First-principles data

orthorhombic Ca2SiTeSe3 (Amm2, #38) by PBEsol (remark: doubtful: the cell and its end members may not have kept one structure) -> ΔE_mix vs. Cmmm Ca2SiSe4 and Cmmm Ca2SiTe4 -15.37 meV atom⁻¹